{"compound": "GaMgIO6(1 1 0)", "space_group": "P4_2nm, No. 102", "system": "atoms: as cut", "method": "band alignment in G0W0 (on r²SCAN's bands)", "ionisation energy by G0W0 [eV]": 10.21, "electron affinity by G0W0 [eV]": 6.57}
{"compound": "BiCdMg6", "space_group": "P-6m2, No. 187", "method": "PBEsol", "density [g/cm³]": 4.12, "states at Fermi level [per eV per atom]": 0.43}
{"compound": "AlWCo2", "space_group": "Fm-3m, No. 225", "method": "r²SCAN", "volume [Å³ per atom]": 12.6}
{"compound": "Al3O5H", "space_group": "C2, No. 5", "method": "HSE06", "computed band gap [eV]": 7.78}
{"compound": "SnRuCo2Sc12Si2", "space_group": "Immm, No. 71", "method": "r²SCAN", "density [g/cm³]": 4.26, "energy above competing phases [meV/atom]": -11, "cohesive energy [eV/atom]": 4.78, "states at Fermi level [per eV per atom]": 0.41}
{"compound": "Sc2O2Se", "space_group": "P-3m1", "method": "r²SCAN", "bulk modulus [GPa]": 137}
{"compound": "Mg7Ge9O24", "space_group": "P2", "method": "an optimally tuned hybrid with spin-orbit coupling", "computed band gap [eV]": 3.73}
{"compound": "Zn2YNaS4(01-14)", "space_group": "P-3m1, No. 164", "method": "r²SCAN+rVV10", "surface energy [J/m²]": 0.63}
{"compound": "Be2SiS2Br4", "space_group": "Ibam", "method": "r²SCAN", "bulk modulus [GPa]": 8}
{"compound": "ZrCaSr3O6", "space_group": "R-3c, No. 167", "method": "r²SCAN", "shear modulus [GPa]": 55, "Young's modulus [GPa]": 140}
{"compound": "Mg5Ca3S8", "space_group": "R-3m, No. 166", "method": "DD-r²SCANH", "computed band gap [eV]": 4.34}
{"compound": "SnHfO4", "space_group": "P2/m, No. 10", "method": "HSE06", "computed band gap [eV]": 3.30}